Calculated properties

formula & case & functional & remark & net Cu growth per cycle (300 °C) [atoms/nm²] \\
\hline
Cu(P(CH$_3$)$_3$)(acac) + Al(CH$_3$)$_3$ thermal ALD process for Cu on Cu(111) & doses: 10 Pa for 2 s then 100 Pa for 10 s, with 5 s purges, acac: acetylacetonate & a mean-field microkinetic model on rev-vdW-DF2 (worse than guessing on published processes) & this model missed its lab check; the model has no sink for the precursor's carbon, so any that stays limits growth; self-limited growth, with solid Al2O3 favoured; growth that counts as self-limited may still rise with the dose & 2.7 \\